{"formula": "Y3Mg3CuAgAu", "sg": "P-6", "xc": "r²SCAN", "plasma frequency [eV]": 3.88, "rms electron group velocity at E_F [×10⁵ m/s]": 4.27, "ρ_0 × λ [×10⁻¹⁶ Ω m²]": 15.3, "ω_p,min [eV]": 3.30, "plasma frequency along the direction where it is highest [eV]": 4.84, "resistivity × MFP along the best axis [×10⁻¹⁶ Ω m²]": 9.00}
{"formula": "PtCu2Au intermetallic", "sg": "Pmmm, orthorhombic", "xc": "r²SCAN", "Pt 5d projected DOS at the Fermi level (states/eV per Pt atom)": 0.31, "Cu 3d projected DOS at the Fermi level (states/eV per Cu atom)": 0.15, "Au 5d projected DOS at the Fermi level (states/eV per Au atom)": 0.056}